Simulation summary

- V_O in amorphous In-W-Zn-O (In:W:Zn = 3:1:2 at. ratio), 24 potential electron traps sampled, Fermi level at the conduction band bottom: hybrid DFT (HSE06) (remark: a learned potential made the glass; not checked against measurements; single trapped electrons weren't searched, and may be lower in hybrids) sites stable in the 0 charge state, as a share of all sites 75 %, sites stable in the +2 charge state, as a share of all sites 25 %